Computed values

compound, symmetry, method, result
tetragonal SrSiP2, I-42d, r2SCAN, bulk modulus 60 GPa
GdInTe2, R-3m, r²SCAN+rVV10, mean Bader charge (Gd) 1.71 e; mean Bader charge (In) 0.56 e; mean Bader charge (Te) -1.14 e